Calculated properties

compound & symmetry & theory & result \\
\hline
Mo2AsP & Imm2 & r2SCAN & resistivity times mean free path along worst axis 14.3 ×10⁻¹⁶ Ω m² \\
BaV13O18 & P-1 & r2SCAN+U & energy of formation -2.48 eV per atom \\
Y₃RhPd₂ & Cmmm & r2SCAN & shear modulus 35.1 GPa; Young's modulus 94.5 GPa; Poisson ratio 0.35; density 7.71 g/cm³; hydrostatic bulk modulus 102 GPa; universal anisotropy index 0.06 \\
Ra3MnN3 & P63/m & r2SCAN+rVV10 & field gradient Vzz (N) 2.74 ×10²¹ V/m²; field gradient's asymmetry (N) 0.35; quadrupole coupling size (N) 1.36 MHz; highest NQR line (N) 1.14 MHz \\